Relaxed structures from a DFT study of an O vacancy near the interface of SiO2 on Si0.75Ge0.25(001) strained to Si

They can include metastable forms and reference structures, such as a clean host or a free molecule. Learned potentials proposed many of the starting structures, and made any amorphous part.

A reaction's end (FGe20H7O68Si113), relaxed in r2SCAN:
209
Lattice="10.8886 0 0 0 10.8886 0 0.5327 0.1803 30.2467" pbc="T T T"
O 2.797 8.165 0.118
O 8.292 2.678 0.234
Si 4.402 4.076 0.606
Si 1.637 7.067 0.555
Si 3.927 9.285 0.584
Si 1.257 1.255 0.69
Si 7.228 1.511 0.722
Si 9.122 9.066 0.75
Si 9.402 3.757 0.815
Si 7.437 7.341 0.761
Si 2.81 5.39 1.813
Si 0.088 8.166 1.947
Si 5.564 8.182 1.926
Si 2.817 10.898 1.934
Si 5.668 2.722 2.027
Si 8.301 5.492 1.973
Si 10.925 2.603 2.149
Si 8.278 10.822 2.083
Si 4.193 6.751 3.241
Si 4.2 1.37 3.306
Si 1.497 4.054 3.298
Si 1.466 9.524 3.319
Si 6.98 4.109 3.385
Si 9.694 6.777 3.368
Si 6.84 9.526 3.398
Si 9.609 1.261 3.495
Si 2.868 8.151 4.643
Si 2.871 2.738 4.694
Ge 5.525 5.421 4.73
Si 8.294 8.166 4.701
Si 8.309 2.733 4.77
Ge 0.143 5.391 4.753
Ge 0.123 10.802 4.818
Ge 5.502 10.89 4.781
Ge 1.519 1.373 6.14
Si 4.188 4.056 6.148
Ge 1.538 6.816 6.126
Ge 6.944 6.814 6.135
Si 4.154 9.477 6.137
Ge 6.931 1.388 6.17
Si 9.664 4.038 6.172
Si 9.613 9.46 6.179
Si 5.554 2.743 7.547
Si 2.876 5.43 7.54
Si 8.311 5.413 7.519
Si 11.011 8.142 7.529
Si 5.551 8.174 7.525
Si 2.849 10.858 7.529
Si 8.3 10.87 7.543
Si 0.133 2.708 7.554
Si 4.194 1.366 8.873
Si 9.647 1.354 8.92
Si 1.523 4.053 8.896
Si 6.959 4.069 8.903
Si 4.216 6.812 8.914
Si 9.661 6.778 8.882
Si 1.486 9.501 8.893
Si 6.927 9.518 8.896
Si 8.311 8.152 10.228
Si 2.897 2.728 10.278
Si 8.315 2.736 10.301
Ge 5.589 5.426 10.303
Ge 11.02 5.395 10.277
Si 2.867 8.191 10.282
Ge 5.54 10.9 10.274
Ge 11.009 10.851 10.307
Ge 1.552 1.362 11.695
Ge 6.908 1.404 11.715
Si 4.237 4.053 11.71
Si 9.675 4.056 11.715
Ge 1.535 6.782 11.684
Ge 6.995 6.825 11.712
Si 9.613 9.462 11.662
Si 4.185 9.559 11.695
Si 10.966 8.099 13.024
Si 5.581 8.237 13.018
Si 8.243 10.816 13.007
Si 11.066 2.719 13.065
Si 2.94 5.429 13.086
Si 8.361 5.428 13.113
Si 5.558 2.769 13.186
Si 2.885 10.899 13.154
Si 9.631 1.286 14.263
Si 1.451 9.424 14.34
Si 1.587 4.058 14.432
Si 4.3 6.886 14.397
Si 7.002 4.133 14.522
Si 9.678 6.799 14.518
Si 6.899 9.528 14.464
Si 4.21 1.406 14.599
Si 10.931 10.759 15.6
Si 8.401 2.65 15.716
Si 2.839 8.153 15.735
Ge 11.125 5.416 15.843
Si 8.313 8.226 15.827
Ge 5.815 5.751 15.873
Si 3.062 2.979 15.975
Ge 5.598 10.905 15.969
O 1.11 0.899 16.306
Si 10.104 3.621 16.995
Si 4.255 4.611 17.113
Si 9.458 9.773 17.115
Si 7.334 1.175 17.189
Si 1.851 6.574 17.16
Si 3.992 9.566 17.175
Si 0.839 2.01 17.455
O 2.346 2.631 17.472
Ge 7.014 7.183 17.548
O 3.072 5.61 17.69
O 8.409 10.917 17.68
H 3.057 10.487 17.881
O 5.093 4.004 18.373
H 9.68 3.995 18.356
O 10.043 8.985 18.432
O 6.879 2.049 18.496
O 1.155 7.228 18.481
Si 5.439 8.559 18.687
O 0.33 1.204 18.768
Si 6.403 3.458 19.14
O 7.634 4.522 19.194
Si 10.7 7.727 19.221
O 9.659 6.474 19.314
O 5.998 9.918 19.45
Si 8.08 6.069 19.48
O 5.038 7.541 19.94
Si 10.993 1.354 20.361
O 5.939 3.212 20.651
O 11.14 8.265 20.684
O 9.419 1.355 20.792
O 0.781 2.759 20.75
O 4.687 0.907 20.926
Si 5.706 10.549 20.917
O 0.768 10.919 21.04
O 7.802 6.328 21.086
O 3.34 3.104 21.228
O 7.1 0.187 21.503
Si 4.777 2.438 21.454
Si 4.77 7.808 21.52
O 1.712 5.117 21.573
Si 10.984 9.566 21.638
Si 1.846 3.488 21.717
O 3.25 7.367 21.83
O 5.027 9.378 21.819
O 9.39 9.838 21.822
Si 8.645 0.39 21.852
O 5.787 7.003 22.534
Si 2.429 6.179 22.562
Si 7.272 6.215 22.631
O 5.254 2.542 22.993
O 6.935 4.666 23.051
O 0.781 9.267 23.064
O 1.48 2.939 23.186
O 8.722 1.016 23.33
O 3.527 5.324 23.394
O 1.386 6.786 23.619
Si 6.148 3.528 23.922
H 1.872 3.308 23.987
H 5.712 6.947 24.134
Si 0.569 8.076 24.142
O 9.908 7.674 24.174
Si 8.46 7.132 24.645
O 7.176 2.598 24.748
Si 8.005 1.209 24.762
F 6.113 6.591 24.937
O 5.15 4.205 24.999
Si 3.791 5.066 24.963
O 7.033 10.824 25.086
O 2.555 4.141 25.476
O 8.715 5.829 25.62
O 7.856 8.383 25.561
O 1.086 8.542 25.588
O 3.77 6.485 25.739
O 9.204 1.362 25.839
H 2.632 10.524 25.907
O 5.307 8.809 25.972
Si 6.786 9.518 26.042
O 0.669 2.603 26.431
Si 1.974 9.425 26.624
Si 4.397 7.647 26.702
Si 1.946 3.503 26.836
Si 10.044 2.221 26.914
Si 8.918 5.23 27.115
O 9.274 3.636 27.157
O 3.108 8.447 27.284
O 3.102 2.606 27.521
O 5.266 4.148 27.649
O 6.905 10.131 27.561
O 1.569 4.728 27.81
O 10.148 6.035 27.84
O 5.269 6.847 27.823
O 0.996 10.05 27.752
O 5.358 1.425 27.944
O 7.541 5.457 27.93
O 10.223 1.232 28.194
Si 4.548 2.802 28.219
Si 5.976 5.463 28.306
Si 6.152 0.187 28.654
Si 0.518 5.527 28.739
Si 10.931 10.793 28.821
O 9.86 9.725 29.415
O 1.341 6.718 29.47
O 5.106 10.148 29.484
O 7.221 0.882 29.65
H 7.703 7.281 29.571
O 4.389 3.096 29.809
O 10.822 4.478 29.81
H 2.309 2.352 29.917
O 5.793 5.323 29.921
O 0.888 0.326 30.131

A reaction's end (FGe20H7O68Si113), relaxed in HSE06:
209
Lattice="10.8886 0 0 0 10.8886 0 0.5327 0.1803 30.2467" pbc="T T T"
O 2.798 8.166 0.151
O 8.297 2.684 0.26
Si 4.413 4.092 0.602
Si 1.637 7.071 0.581
Si 3.92 9.286 0.626
Si 1.279 1.258 0.704
Si 7.232 1.525 0.754
Si 9.407 3.764 0.829
Si 7.451 7.359 0.781
Si 9.14 9.09 0.762
Si 2.816 5.392 1.823
Si 5.57 8.183 1.945
Si 5.668 2.741 2.039
Si 8.306 5.501 1.987
Si 0.09 8.174 1.968
Si 2.809 10.894 1.97
Si 8.281 10.831 2.103
Si 10.925 2.595 2.154
Si 4.2 1.38 3.317
Si 1.5 4.051 3.3
Si 4.193 6.753 3.252
Si 1.461 9.525 3.346
Si 6.981 4.121 3.396
Si 9.693 6.785 3.38
Si 6.842 9.529 3.41
Si 9.608 1.269 3.511
Si 2.868 2.742 4.702
Ge 5.522 5.426 4.741
Si 2.867 8.15 4.652
Si 8.291 8.17 4.71
Si 8.306 2.74 4.777
Ge 0.143 5.39 4.754
Ge 0.116 10.805 4.835
Ge 5.499 10.896 4.787
Ge 1.515 1.379 6.148
Ge 1.534 6.815 6.131
Ge 6.938 6.819 6.144
Si 4.149 9.481 6.139
Ge 6.927 1.393 6.175
Si 9.66 4.042 6.176
Si 4.181 4.059 6.156
Si 9.603 9.462 6.19
Si 5.546 2.745 7.549
Si 2.868 5.43 7.544
Si 8.305 5.413 7.52
Si 11.002 8.141 7.529
Si 5.54 8.179 7.528
Si 2.843 10.857 7.531
Si 8.29 10.871 7.548
Si 11.011 2.711 7.558
Si 4.184 1.367 8.869
Si 9.635 1.358 8.919
Si 1.512 4.054 8.895
Si 6.951 4.069 8.902
Si 4.203 6.817 8.914
Si 9.651 6.779 8.88
Si 1.476 9.499 8.889
Si 6.914 9.521 8.895
Si 8.296 8.15 10.217
Si 2.885 2.726 10.268
Si 8.301 2.735 10.299
Ge 5.576 5.427 10.295
Ge 11.007 5.396 10.274
Si 2.851 8.191 10.28
Ge 10.995 10.848 10.298
Ge 5.526 10.9 10.273
Si 9.593 9.459 11.647
Ge 1.539 1.36 11.682
Ge 6.892 1.404 11.715
Si 4.221 4.051 11.696
Si 9.659 4.057 11.709
Ge 1.518 6.783 11.686
Ge 6.979 6.826 11.703
Si 4.165 9.559 11.69
Si 11.049 2.715 13.047
Si 10.936 8.102 13.015
Si 5.56 8.234 13.006
Si 8.226 10.805 12.996
Si 2.926 5.421 13.075
Si 8.341 5.428 13.102
Si 2.864 10.898 13.145
Si 5.535 2.773 13.175
Si 9.618 1.28 14.239
Si 1.422 9.429 14.323
Si 1.569 4.05 14.413
Si 4.285 6.877 14.382
Si 6.979 4.133 14.505
Si 9.646 6.801 14.508
Si 6.876 9.52 14.452
Si 4.185 1.41 14.583
Si 10.901 10.757 15.59
Si 8.382 2.642 15.676
Si 2.804 8.139 15.695
Ge 11.098 5.405 15.809
Si 8.269 8.212 15.828
Ge 5.8 5.749 15.868
Ge 5.576 10.906 15.941
Si 3.033 2.976 15.965
O 1.063 0.894 16.317
Si 10.066 3.62 16.966
Si 4.23 4.609 17.102
Si 1.819 6.563 17.127
Si 3.95 9.565 17.112
Si 9.417 9.766 17.094
Si 7.313 1.184 17.159
Si 0.804 2.017 17.454
O 2.31 2.633 17.452
Ge 6.984 7.168 17.574
O 3.043 5.611 17.658
O 8.376 10.92 17.653
H 3.019 10.479 17.829
H 9.59 4.021 18.303
O 6.864 2.086 18.445
O 5.071 4.029 18.371
O 1.106 7.213 18.436
O 10.005 8.971 18.401
Si 5.351 8.543 18.638
O 11.205 1.234 18.782
Si 6.364 3.457 19.146
Si 10.669 7.721 19.195
O 7.578 4.533 19.286
O 9.624 6.477 19.326
O 5.866 9.917 19.405
Si 8.053 6.075 19.556
O 4.9 7.548 19.883
Si 10.965 1.356 20.373
O 5.862 3.119 20.624
O 11.148 8.273 20.638
O 9.392 1.359 20.785
O 0.735 2.754 20.795
Si 5.66 10.53 20.878
O 4.596 0.837 21.016
O 0.747 10.921 21.044
O 7.831 6.369 21.16
O 3.286 3.059 21.281
O 7.064 0.209 21.377
Si 4.72 2.391 21.484
O 1.669 5.113 21.535
Si 4.712 7.721 21.481
Si 10.947 9.558 21.599
Si 1.799 3.493 21.744
O 9.354 9.823 21.708
Si 8.601 0.36 21.797
O 3.177 7.379 21.826
O 5.115 9.288 21.826
O 5.675 6.834 22.423
Si 2.366 6.171 22.54
Si 7.173 6.197 22.668
H 6.304 9.141 22.87
O 5.24 2.535 23.007
O 7.004 4.599 22.992
O 0.681 9.241 23.049
O 1.42 3.005 23.231
O 8.659 0.934 23.292
O 3.446 5.275 23.344
F 7.155 9.049 23.278
O 1.309 6.764 23.591
Si 6.202 3.503 23.884
H 1.854 3.37 24.007
Si 0.479 8.045 24.118
O 9.817 7.639 24.166
O 7.185 2.55 24.731
Si 8.394 7.087 24.698
Si 8.066 1.192 24.763
O 5.275 4.327 24.921
Si 3.877 5.114 24.881
O 7.17 10.821 25.257
O 2.684 4.232 25.539
O 4.027 6.575 25.526
O 8.69 5.761 25.633
O 1.016 8.501 25.562
O 9.338 1.433 25.726
O 7.828 8.243 25.745
H 2.604 10.452 25.85
O 5.359 8.844 25.984
Si 6.853 9.491 26.136
O 0.744 2.683 26.419
Si 4.459 7.659 26.644
Si 1.954 9.355 26.577
Si 10.129 2.241 26.869
Si 2.026 3.558 26.855
Si 8.941 5.199 27.133
O 9.311 3.612 27.178
O 3.103 8.361 27.189
O 3.145 2.615 27.533
O 5.33 4.118 27.638
O 1.024 9.976 27.745
O 6.919 10.072 27.669
O 10.182 6.011 27.827
O 5.291 6.814 27.764
O 1.627 4.749 27.858
O 5.384 1.403 27.964
O 7.578 5.44 27.97
O 10.294 1.199 28.107
Si 4.595 2.791 28.225
Si 6.003 5.449 28.296
Si 6.159 0.175 28.708
Si 0.538 5.529 28.758
Si 10.982 10.779 28.791
O 9.899 9.754 29.435
O 1.332 6.726 29.504
O 5.09 10.171 29.539
H 7.717 7.29 29.594
O 7.217 0.886 29.698
O 4.427 3.104 29.807
O 10.826 4.487 29.825
O 5.78 5.343 29.906
H 2.384 2.389 29.996
O 0.958 0.356 30.067

A reaction's end (FGe20H7O68Si113), relaxed in HSE06:
209
Lattice="10.8886 0 0 0 10.8886 0 0.5327 0.1803 30.2467" pbc="T T T"
O 2.855 8.224 0.222
O 8.374 2.762 0.316
Si 1.308 1.275 0.75
Si 4.401 4.174 0.716
Si 1.705 7.137 0.684
Si 3.96 9.354 0.706
Si 7.27 1.653 0.84
Si 7.491 7.407 0.79
Si 9.178 9.143 0.761
Si 9.517 3.787 0.921
Si 2.829 5.451 1.933
Si 2.835 0.052 2.035
Si 8.364 5.553 1.992
Si 0.113 8.241 2.005
Si 5.614 8.218 1.975
Si 5.694 2.827 2.116
Si 8.303 10.879 2.109
Si 0.08 2.58 2.247
Si 4.233 6.805 3.305
Si 4.231 1.43 3.358
Si 1.518 4.074 3.361
Si 7.031 4.194 3.432
Si 9.722 6.835 3.402
Si 1.482 9.57 3.393
Si 6.876 9.571 3.424
Si 9.617 1.274 3.564
Si 2.892 2.773 4.741
Si 2.883 8.185 4.683
Si 8.31 8.205 4.722
Ge 5.52 0.032 4.801
Si 8.32 2.769 4.798
Ge 0.146 5.418 4.777
Ge 5.554 5.47 4.776
Ge 0.127 10.822 4.881
Ge 1.545 6.835 6.141
Ge 1.528 1.407 6.165
Ge 6.936 1.417 6.184
Si 4.205 4.089 6.171
Si 9.669 4.068 6.191
Ge 6.959 6.863 6.161
Si 4.164 9.514 6.153
Si 9.611 9.476 6.212
Si 2.872 5.444 7.544
Si 8.304 5.434 7.519
Si 11.002 8.144 7.533
Si 5.545 8.203 7.532
Si 2.847 10.876 7.534
Si 8.291 10.885 7.548
Si 11.016 2.729 7.56
Si 5.547 2.755 7.551
Si 4.182 1.381 8.866
Si 9.636 1.367 8.903
Si 1.514 4.065 8.888
Si 6.949 4.081 8.881
Si 4.203 6.83 8.897
Si 9.645 6.787 8.876
Si 1.475 9.509 8.869
Si 6.915 9.536 8.892
Si 2.837 8.19 10.247
Si 8.285 8.153 10.207
Si 2.872 2.728 10.258
Si 8.29 2.738 10.262
Ge 5.563 5.424 10.262
Ge 10.989 5.39 10.251
Ge 10.986 10.846 10.269
Ge 5.517 10.904 10.255
Ge 1.497 6.78 11.636
Si 9.59 9.463 11.621
Si 4.143 9.555 11.644
Ge 1.517 1.352 11.653
Ge 6.887 1.412 11.673
Si 9.638 4.043 11.672
Si 4.212 4.055 11.665
Ge 6.959 6.81 11.666
Si 5.516 8.205 12.941
Si 8.221 10.82 12.947
Si 11.007 2.69 13.008
Si 2.882 5.41 13.015
Si 10.924 8.084 12.971
Si 5.522 2.761 13.125
Si 8.31 5.398 13.054
Si 2.835 10.875 13.098
Si 9.589 1.276 14.239
Si 1.526 4.026 14.339
Si 4.206 6.872 14.312
Si 1.402 9.406 14.284
Si 6.852 9.504 14.328
Si 9.625 6.766 14.433
Si 4.162 1.387 14.502
Si 6.956 4.105 14.464
Si 10.871 10.71 15.552
Si 8.345 2.629 15.689
Ge 11.067 5.373 15.741
Ge 5.697 5.71 15.741
Si 2.773 8.134 15.684
Si 8.228 8.193 15.685
Ge 5.551 10.856 15.814
Si 2.987 2.936 15.863
O 1.056 0.777 16.332
Si 10.092 3.57 16.922
Si 4.149 4.564 16.995
Si 9.37 9.688 17.01
Si 7.254 1.077 17.064
Si 1.765 6.529 17.075
Si 3.951 9.585 17.065
Ge 6.856 7.168 17.321
Si 0.808 1.958 17.407
O 2.309 2.578 17.366
O 2.982 5.563 17.588
O 8.339 10.843 17.568
H 3.035 10.534 17.75
O 4.945 3.882 18.235
H 9.798 3.969 18.31
O 9.931 8.88 18.319
O 6.66 1.85 18.365
O 1.018 7.118 18.394
O 7.561 4.295 18.646
Si 5.333 8.551 18.594
O 11.205 1.262 18.778
Si 6.287 3.32 18.92
Si 7.911 5.863 18.995
O 9.472 6.358 19.121
Si 10.539 7.595 19.1
O 5.982 9.827 19.419
O 4.722 7.568 19.757
Si 10.949 1.242 20.365
O 7.233 5.989 20.44
O 5.921 3.165 20.476
O 10.947 8.089 20.587
O 9.365 1.227 20.754
O 4.687 0.857 20.871
O 0.749 2.567 20.945
Si 5.654 10.455 20.883
O 0.676 10.725 20.911
O 3.332 3.052 21.138
Si 4.784 2.404 21.34
Si 4.589 7.733 21.372
Si 10.87 9.399 21.533
O 7.034 10.963 21.532
O 1.637 4.973 21.659
O 4.901 9.289 21.727
Si 8.593 0.269 21.822
Si 1.877 3.357 21.778
O 3.078 7.302 21.767
O 9.296 9.704 21.764
Si 7.056 6.051 22.042
O 5.64 6.833 22.205
H 8.249 6.757 22.485
Si 2.342 6.108 22.573
O 6.977 4.613 22.804
O 5.266 2.562 22.877
O 0.686 9.127 22.954
O 8.773 0.89 23.295
O 1.72 2.803 23.284
O 3.499 5.328 23.386
O 1.279 6.7 23.637
Si 6.228 3.53 23.748
H 2.126 3.261 24.022
Si 0.57 8.056 24.149
O 9.894 7.77 24.438
F 7.332 7.191 24.499
O 7.246 2.588 24.572
Si 8.137 1.252 24.725
O 5.356 4.319 24.861
Si 3.994 5.168 24.902
O 7.273 10.863 25.255
Si 8.644 7.396 25.356
O 1.254 8.6 25.494
O 2.799 4.308 25.595
O 4.213 6.616 25.565
O 9.353 1.576 25.734
H 2.72 10.615 25.926
O 8.914 5.96 26.028
O 5.637 8.858 26.064
O 8.251 8.62 26.337
Si 7.011 9.684 26.338
O 0.766 2.793 26.378
Si 2.111 9.45 26.579
Si 4.637 7.724 26.663
Si 10.191 2.302 26.894
Si 2.02 3.685 26.86
O 3.291 8.478 27.159
O 9.403 3.652 27.356
Si 8.994 5.215 27.455
O 3.05 2.74 27.662
O 5.222 4.249 27.715
O 1.549 4.909 27.788
O 1.121 9.962 27.756
O 6.93 10.371 27.788
O 5.398 6.91 27.851
O 10.405 1.202 28.069
O 5.286 1.544 28.052
O 7.557 5.349 28.152
Si 4.504 2.925 28.325
O 10.109 6.053 28.29
Si 5.982 5.51 28.414
Si 6.103 0.379 28.829
Si 11.074 10.789 28.785
Si 0.62 5.555 28.931
O 9.966 9.79 29.432
O 1.46 6.752 29.599
H 7.724 7.355 29.608
O 5.091 10.299 29.634
O 7.158 1.112 29.785
O 4.384 3.216 29.911
O 11.1 4.419 29.996
O 5.738 5.44 30.016
O 1.03 0.375 30.072
H 2.396 2.438 30.072

A reaction's end (FGe20H7O68Si113), relaxed in r2SCAN:
209
Lattice="10.8886 0 0 0 10.8886 0 0.5327 0.1803 30.2467" pbc="T T T"
O 2.793 8.161 0.113
O 8.297 2.67 0.223
Si 4.394 4.079 0.591
Si 1.629 7.068 0.556
Si 3.924 9.278 0.584
Si 1.265 1.251 0.685
Si 7.226 1.511 0.717
Si 9.123 9.072 0.745
Si 9.407 3.748 0.806
Si 7.437 7.342 0.754
Si 2.799 5.383 1.808
Si 0.085 8.17 1.95
Si 5.561 8.174 1.925
Si 2.818 10.895 1.935
Si 5.668 2.731 2.017
Si 8.303 5.489 1.962
Si 10.917 2.587 2.146
Si 8.27 10.821 2.083
Si 4.186 6.743 3.238
Si 4.201 1.373 3.301
Si 1.489 4.045 3.295
Si 1.464 9.525 3.322
Si 6.98 4.111 3.38
Si 9.69 6.775 3.364
Si 6.833 9.521 3.397
Si 9.6 1.256 3.498
Si 2.862 8.146 4.642
Si 2.866 2.735 4.692
Ge 5.521 5.418 4.728
Si 8.287 8.162 4.701
Si 8.302 2.731 4.771
Ge 0.136 5.386 4.75
Ge 0.117 10.799 4.821
Ge 5.497 10.889 4.779
Ge 1.512 1.371 6.141
Si 4.182 4.053 6.148
Ge 1.531 6.811 6.126
Ge 6.936 6.811 6.137
Si 4.147 9.476 6.135
Ge 6.924 1.386 6.171
Si 9.656 4.035 6.173
Si 9.606 9.456 6.181
Si 5.546 2.738 7.549
Si 2.868 5.426 7.541
Si 8.301 5.409 7.522
Si 11.002 8.136 7.53
Si 5.542 8.172 7.527
Si 2.84 10.854 7.53
Si 8.292 10.866 7.545
Si 11.013 2.705 7.556
Si 4.184 1.362 8.875
Si 9.638 1.351 8.923
Si 1.513 4.05 8.899
Si 6.949 4.065 8.908
Si 4.205 6.81 8.917
Si 9.651 6.774 8.886
Si 1.476 9.497 8.895
Si 6.917 9.515 8.898
Si 8.299 8.147 10.231
Si 2.887 2.724 10.281
Si 8.304 2.731 10.306
Ge 5.578 5.424 10.308
Ge 11.009 5.391 10.282
Si 2.855 8.187 10.287
Ge 10.998 10.846 10.311
Ge 5.528 10.895 10.278
Ge 1.541 1.359 11.698
Ge 6.895 1.4 11.72
Si 4.224 4.051 11.715
Si 9.663 4.054 11.722
Ge 1.522 6.779 11.692
Ge 6.982 6.822 11.718
Si 9.599 9.457 11.665
Si 4.172 9.554 11.702
Si 10.948 8.094 13.032
Si 5.566 8.232 13.028
Si 8.225 10.807 13.011
Si 11.054 2.715 13.069
Si 2.928 5.426 13.095
Si 8.346 5.427 13.121
Si 5.545 2.768 13.191
Si 2.872 10.896 13.161
Si 9.615 1.28 14.26
Si 1.435 9.419 14.344
Si 1.574 4.055 14.44
Si 4.288 6.88 14.412
Si 6.986 4.133 14.53
Si 9.659 6.797 14.532
Si 6.883 9.521 14.477
Si 4.198 1.405 14.604
Si 10.912 10.755 15.599
Si 8.388 2.644 15.713
Si 2.819 8.149 15.742
Ge 11.108 5.41 15.852
Ge 5.806 5.75 15.895
Si 8.287 8.216 15.852
Si 3.055 2.981 15.982
Ge 5.583 10.904 15.977
O 1.087 0.911 16.287
Si 10.079 3.618 17.006
Si 4.242 4.612 17.134
Si 9.437 9.773 17.121
Si 7.32 1.181 17.194
Si 1.829 6.57 17.171
Si 3.969 9.569 17.175
Si 0.825 2.009 17.451
O 2.332 2.627 17.474
Ge 6.991 7.179 17.594
O 3.051 5.609 17.701
O 8.395 10.923 17.691
H 3.029 10.494 17.869
O 5.074 4.016 18.404
H 9.626 3.994 18.358
O 10.019 8.985 18.441
O 6.875 2.072 18.491
O 1.123 7.218 18.492
Si 5.386 8.549 18.705
O 0.345 1.173 18.759
Si 6.376 3.454 19.175
Si 10.669 7.722 19.227
O 7.595 4.53 19.289
O 9.626 6.478 19.354
O 5.943 9.907 19.473
Si 8.046 6.079 19.57
O 4.949 7.531 19.934
Si 10.98 1.363 20.339
O 9.395 1.387 20.727
O 0.749 2.768 20.73
O 5.893 3.137 20.666
O 11.109 8.28 20.69
O 4.609 0.856 21.001
Si 5.653 10.514 20.951
O 0.734 10.942 21.073
O 3.295 3.084 21.237
O 7.809 6.367 21.174
O 7.057 0.24 21.454
Si 4.72 2.4 21.484
O 1.655 5.126 21.501
Si 4.713 7.753 21.536
Si 10.965 9.577 21.637
Si 1.805 3.506 21.699
Si 8.594 0.472 21.792
O 3.161 7.386 21.829
O 5.01 9.321 21.843
O 9.347 9.889 21.76
Si 2.357 6.17 22.522
O 5.639 6.816 22.477
H 8.341 9.047 22.452
Si 7.136 6.181 22.681
F 7.525 8.756 22.889
O 5.192 2.537 23.028
O 6.987 4.568 22.979
O 0.662 9.249 23.095
O 1.411 2.991 23.177
O 8.71 1.05 23.281
O 3.424 5.249 23.324
O 1.293 6.747 23.583
Si 6.172 3.501 23.891
H 1.848 3.342 23.96
O 9.788 7.614 24.13
Si 0.456 8.011 24.131
Si 8.041 1.194 24.748
Si 8.361 7.04 24.664
O 7.138 2.537 24.757
O 5.267 4.357 24.926
Si 3.848 5.108 24.867
O 7.162 10.756 25.098
O 2.665 4.194 25.509
O 3.954 6.572 25.519
O 8.686 5.739 25.627
O 0.966 8.444 25.593
O 7.771 8.216 25.675
O 9.276 1.391 25.771
H 2.546 10.414 25.799
O 5.312 8.846 25.949
Si 6.814 9.48 26.057
O 0.704 2.667 26.397
Si 4.422 7.659 26.624
Si 1.917 9.336 26.57
Si 1.994 3.541 26.83
Si 10.095 2.227 26.882
Si 8.915 5.189 27.134
O 9.281 3.6 27.191
O 3.077 8.365 27.197
O 3.104 2.596 27.526
O 5.276 4.121 27.621
O 6.917 10.11 27.571
O 5.27 6.82 27.738
O 1.003 9.984 27.736
O 1.604 4.754 27.814
O 10.149 6.01 27.834
O 5.361 1.402 27.931
O 7.543 5.429 27.956
O 10.282 1.208 28.136
Si 4.559 2.782 28.209
Si 5.966 5.448 28.277
Si 6.156 0.171 28.653
Si 0.525 5.524 28.738
Si 10.962 10.771 28.796
O 9.87 9.738 29.413
O 1.322 6.728 29.476
O 5.105 10.136 29.481
O 7.218 0.876 29.649
H 7.696 7.285 29.564
O 4.409 3.081 29.799
O 10.84 4.463 29.805
H 2.323 2.377 29.942
O 5.745 5.343 29.89
O 0.935 0.319 30.088
